Crystal  Symmetry  System  Theory  Remark  Result
Fe3CoB4  Pm  -1.5% uniaxial strain along [010]  PET-OMat-S (machine-learned potential)  -  E_strained − E_unstrained 1.462 meV/atom; σ (uniaxial, tension positive) -4.084 GPa
HfZrO4  Pmmn  +2% uniaxial strain along [010]  PET-OMAD-S (machine-learned potential)  -  E_strained − E_unstrained 3.221 meV/atom; σ (uniaxial, tension positive) 4.755 GPa
bcc Fe  Im-3m  +1.5% uniaxial strain along [110]  PET-OMat-S (machine-learned potential)  -  E_strained − E_unstrained 1.684 meV/atom; σ (uniaxial, tension positive) 3.126 GPa
Ga2NP  No. 160  -2.4% uniaxial strain along [0001], other dimensions held  MACE-MPA-0 (machine-learned potential)  -  E_strained − E_unstrained 4.174 meV/atom; σ (uniaxial, tension positive) -3.497 GPa
ZnGeN2  No. 166  +1% biaxial strain in the (10-10) plane  PBEsol  -  E_strained − E_unstrained 2.528 meV/atom; average in-plane stress (tensile positive) 4.228 GPa
Y2Sc3N5  No. 166  -4.5% biaxial strain in the (0001) plane, other dimensions held  PBE  -  E_strained − E_unstrained 80.55 meV/atom; average in-plane stress (tensile positive) -24.36 GPa
Ge2SSe  -  sheet, +2% biaxial strain in its plane  SevenNet-l3i5 (machine-learned potential)  -  E_strained − E_unstrained 3.757 meV/atom; mean in-plane stress (σ_xx + σ_yy)/2 (negative in compression) 0.692 N/m
Mg3ZnO4  No. 160  +2% biaxial strain in the (0001) plane, other dimensions held  MACE-MPA-0 (machine-learned potential)  -  E_strained − E_unstrained 8.881 meV/atom; average in-plane stress (tensile positive) 6.915 GPa
TlIn3SbBi3  No. 38  +3% biaxial strain in the (001) plane  r2SCAN  doubtful  E_strained − E_unstrained 7.021 meV/atom
Ta3Nb3Ru2C4  No. 164  -2% uniaxial strain along [1-100]  MACE-MPA-0 (machine-learned potential)  -  E_strained − E_unstrained 5.155 meV/atom; σ (uniaxial, tension positive) -6.230 GPa
GeSi2  No. 119  +0.5% biaxial strain in the (001) plane  LDA  -  E_strained − E_unstrained 0.484 meV/atom; average in-plane stress (tensile positive) 0.788 GPa
NaFeMnO4  No. 74  -1.5% uniaxial strain along [001]  PET-OMat-S (machine-learned potential)  -  E_strained − E_unstrained 0.683 meV/atom; σ (uniaxial, tension positive) -1.146 GPa
Al6As2PSb3  No. 8  +0.75% shear strain between [100] and [010]  PET-OMat-S (machine-learned potential)  -  E_strained − E_unstrained 0.142 meV/atom; τ_shear 0.246 GPa
BaZrAl4Ge4  No. 10  -0.5% biaxial strain in the (001) plane  PBE  doubtful  E_strained − E_unstrained 0.279 meV/atom
SrFeO2  P4/mmm  +2.4% biaxial strain in the (001) plane, other dimensions held  PET-OMat-S (machine-learned potential)  -  E_strained − E_unstrained 15.50 meV/atom; average in-plane stress (tensile positive) 7.051 GPa
W2S3Se  Cm  -1% biaxial strain in the (100) plane  LDA  doubtful: it includes the strain energy of another functional's geometry  E_strained − E_unstrained -1.472 meV/atom